formula, case, functional, remark, result
bilayer of ZrSSe (S-Zr-Se from the bottom) on ZrSSe (Se-Zr-S from the bottom) midway between AcB CbA and AcB AcB stacking, "stacking sequence read from the bottom up, capital letters denote anions", optB86b-vdW, not checked against measurements; sensitive to the choice of valence shells, energy relative to AcB CbA stacking -0.80 meV per unit cell; interlayer spacing between the facing atomic planes 3.078 Å
one nitrogen atom introduced into the amorphous Ta50N32O18 structure, "single cell, lowest-energy site, Ta neighbors at 2.06, 2.11, 2.14 and 2.20 Å", r2SCAN, "a most stable site has a host atom moved to another place, and a lower one may have been missed; a learned potential made the glass", Bader charge of N -1.62 e; rough partial volume of N 1.2 Å³; largest displacement of a host atom (one of O) 2.65 Å
"La-doped antipolar o-HfO2 (Pbca), La on 6.25% of cation sites, 1.56% compensating and 3.12% uncompensated V_O as fractions of O sites", "relaxed lattice parameters and positions (zero stress), one Hf30La2O61 SQS, no configurational averaging", LDA, not checked against measurements, shortest edge of the pseudocubic cell 4.962 Å; middle edge of the pseudocubic cell 5.027 Å; longest edge of the pseudocubic cell 5.200 Å
lateral B diffusion within the coincidence-lattice interface of Cu(111) on N-terminated TiN(111), "4:3 coincidence cell, rotation angle 30°, TiN strained by -2.4% and -2.4%", r2SCAN, this method missed its lab check; an idealized interface, energy of the substitutional B above the most stable state of B there 0.04 eV; energy of the interstitial B above the most stable state of B there 0.00 eV
gallium(III) nitride, "complex of Fe incorporated on the Ga sublattice and Cd incorporated on the Ga sublattice, charge 0, spin 2, about C1 symmetry, nucleus: Ga with 4 N at 1.93 to 1.97 Å, 3.19 Å from the atom with the most spin", DD-PBE0 on HSE06 geometries, -, quadrupole coupling eQVzz/h of ⁶⁹Ga 10.9 MHz; net spin on the atom (in its Voronoi cell) 0.011 electrons
adsorbate-free Pd(111), "surface Pd atom (bonded to H and 9 Pd, and to B of the adsorbate; 0.1 Å above the adsorbate-free surface's top heavy atom; one of 2 alike) beside reacted B2H6 (split into B2H5 (on Pd) and H (on Pd)), adsorbed at an areal density of 0.95/nm²", r2SCAN ΔSCF on r2SCAN+rVV10 geometries, "its lab check passed, but had no case like this; other products may be lower", "core-level Pd 3d5/2 binding energy (from the Fermi level, calibrated to one measured line) 335.66 eV; core-level Pd 3d5/2 binding-energy shift (relative to the substrate's own line) 0.58 eV; initial-state part of the Pd 3d5/2 shift (relative to the substrate's own line) 0.44 eV; final-state (screening) part of the Pd 3d5/2 shift (relative to the substrate's own line) 0.14 eV"
substitutional Ni on the Co sublattice at the Σ5 (310)/[001] STGB in fluorite CoSi2, area per solute atom of 0.89 nm², r2SCAN, not checked against measurements; the host has moments that may be an artifact; the fracture surfaces are metastable, Rice-Wang change in the work of separation per solute atom (negative if embrittling) (solute at its most stable site on either fracture surface) -0.10 eV; change in the work of separation per area (solute at its most stable site on either fracture surface) -0.02 J/m²; free-surface segregation energy from a substitutional site in bulk CoSi2 (negative if bound) (solute at its most stable site on either fracture surface) -0.23 eV
Ge(111) with a full monolayer of atomic H in atop positions, "ordered monolayer of the alkene C12H7F17 (Ge-H* + R-CH=CH2 → Ge-CH2CH2R*, R = 1H,1H,2H,2H-perfluorodecyl), surface density 2.89 molecules per nm², 2 in each cell", BEEF-vdW on rev-vdW-DF2 geometries, not checked against measurements, "reaction energy per molecule (from the uncoated surface and the gas, negative if favourable) -1.98 eV"